Simulation summary

## FeNi2Ge (Fm-3m)
PBEsol results
largest spin moment on one atom: 2.744 μB

## KNaSe6At2 (R3)
r²SCAN+D3(BJ)-ATM+SOC results
remark: doubtful: it includes the strain energy of another functional's geometry
energy of formation: -0.2 eV per atom

## AgPS (Pnma), under 4.5 GPa pressure
HISS results
calculated band gap: 1.2 eV

## Ta5NbN6 (I4/mmm)
r²SCAN results
calculated band gap: 0.0 eV

## ordered ScTe0.5S0.5 (P63/mmc)
BEEF-vdW results
volume: 21 Å³ per atom

## InFeB2O6 (R-3), -2% uniaxial strain along [11-20]
PBEsol results
remark: not the ground state
largest spin moment on one atom: 3.962 μB
energy relative to the unstrained cell: 3.056 meV/atom
uniaxial stress, positive in tension: -5.010 GPa

## Pt2CoAl3 (P4/mmm), uniaxial [110] strain of +1.5%, laterally clamped
HISS results
lowest optical phonon at the zone centre (negative if imaginary): 48.68 cm⁻¹

## merenskyite (palladium ditelluride), uniaxial [11-20] strain of +2%, laterally clamped
r²SCAN results
lowest optical phonon at the zone centre (negative if imaginary): 72.20 cm⁻¹